Compound, Symmetry, System, Theory, Result
Ba3FeNb2O9, C2/m, -, PBE+U, unit-cell parameter a 10.11 Å; b-axis length 5.896 Å; unit cell dimension c 7.222 Å; conventional unit cell angle β 90.90 deg
GaAl3N4, P-43m, -, PBE, mean atomic volume 10.9 A^3/atom
AgBSn, P63/mmc, -, PET-OMAD-S (machine-learned potential), mean atomic volume 17.5 A^3/atom
InTaC2, P6_3mc, -, PBEsol, average electron effective mass 0.53 m_e
strontium aluminum tantalate, P4/mmm, -, HSE06@PBE, theoretical band gap 3.02 eV
Mg4CePtAg2, R-3m, -0.5% [11-20] uniaxial strain, PBEsol, unit cell dimension c 26.31 Å; D_calc 6.587 g/cc; average nearest-neighbor distance ⟨dNN⟩ 2.730 Å; shortest Pt–neighbor distance in the first coordination shell 2.554 Å; longest Pt bond length in the first coordination shell 2.790 Å; strain averaged over the two transverse directions 0.209 %
SnSeTe, P3m1, -, LDA, bulk modulus 63 GPa
Hf3Ti5N8, P-4m2, -, SevenNet-l3i5 (machine-learned potential), enthalpy of formation -1.76 eV per atom
TiTaAl2, C2/m, -0.75% uniaxial strain along [010], LDA, mean atomic volume 15.6 A^3/atom
Cr3MoN2, Imm2, -, MACE-MPA-0 (machine-learned potential), lowest Γ-point phonon frequency excluding acoustic modes (imaginary reported as negative) 94.50 cm-1
SrHfZn6Ge3, P-6, "biaxial ε∥ = +1.6%, (0001) plane", PBEsol, unit-cell parameter a 7.592 Å; unit cell dimension c 3.928 Å; D_calc 7.421 g/cc; average nearest-neighbor distance ⟨dNN⟩ 2.627 Å; shortest Zn–neighbor distance in the first coordination shell 2.533 Å; longest Zn bond length in the first coordination shell 3.012 Å
Li5GaN2Te, P4/mmm, -, HSE06, theoretical lowest direct bandgap 1.360 eV